Simulation summary

We ran PBEsol+SOC on a sheet of LiBr and found that its IP is 7.22 eV.
When a sheet of Sn3Se5S (+2% biaxial strain in its plane) is calculated with LAK (remark: doubtful), the IP is 6.72 eV.
We ran HSE06 hybrid DFT on a sheet of Sb2SeTe2 (+3% biaxial strain in its plane) (remark: doubtful) and found that its IP is 5.40 eV.
We ran DFT (PBEsol) on a free-standing 2D crystal of SnCdSe2 (tin cadmium selenide) (fixed SnHgSe2 cell) (remark: doubtful) and found that its IP is 5.47 eV.
We ran DFT (PBEsol) on a free-standing 2D crystal of FIPb (isotropic in-plane strain of -1.5%) and found that its IP is 6.43 eV.
When a free-standing 2D crystal of CaZnCl4 (calcium zinc chloride) is calculated with rSCAN, the IP is 8.36 eV.
When a free-standing 2D crystal of ordered Sn0.5Si0.5SSe (isotropic in-plane strain of +1.5%) is calculated with HSE06@PBE (remark: doubtful), the IP is 6.71 eV.
We ran AM05 on a free-standing 2D crystal of ordered BiSbS1.5TeSe0.5 (remark: doubtful) and found that its IP is 4.96 eV.
When a free-standing 2D crystal of MoSeTe is calculated with HSE06 hybrid DFT, the IP is 5.34 eV.
When a free-standing 2D crystal of ordered GaSe0.25S0.75 (uniaxial ΔL/L_0 = -1.6% along the in-plane direction orthogonal to a shortest lattice vector) is calculated with HSE06@PBE (remark: doubtful), the IP is 6.65 eV.
We ran HSE06 hybrid DFT on a free-standing 2D crystal of MoSSe (isotropic in-plane strain of +1%) (remark: doubtful) and found that its IP is 6.41 eV.
We ran vdW-DF2 on a free-standing 2D crystal of SSeSn (uniaxial ΔL/L_0 = +1.5% along the in-plane direction orthogonal to a shortest lattice vector) (remark: doubtful) and found that its IP is 6.88 eV.